Computed values

Formula, Space group, Functional, Result
Ra3Bi2O7, I4/mmm, r2SCAN, net moment 0.00 μB/atom
Eu3HF5, Imm2, r2SCAN, density 6.31 g/cm³; energy above competing phases 7 meV/atom; cohesive energy 4.99 eV/atom
Ta5SnSi2, I4/mcm, r2SCAN, energy of formation -0.45 eV/atom
Nb2VO6, P4_2/mnm, r2SCAN+rVV10, largest atomic moment 1.86 μB; magnetisation 0.00 T; lead of parallel spins over the best other order -16 meV per magnetic atom